Ni₃Co(110) surface (space group P4/mmm, tetragonal), 3.5 Å thick film by vdW-DF2 (remark: doubtful: it includes the strain energy of another functional's geometry) -> surface energy γ 2.1 J/m^2
Al₂Sr₃Ge₂(010) surface (space group Immm, orthorhombic), 12.0 Å thick film by HSE (remark: doubtful: it includes the strain energy of another functional's geometry) -> surface energy γ 0.9 J/m^2